First-principles data

compound, space group, theory, remark, highest-frequency Γ mode without LO–TO splitting [1/cm]
cubic ScPb2BiO6, "Fm-3m, cubic", DFT-PBEsol, without LO-TO splitting, 754
monoclinic GeSiO4, "P21/c, monoclinic", DFT-r2SCAN, without LO-TO splitting, 800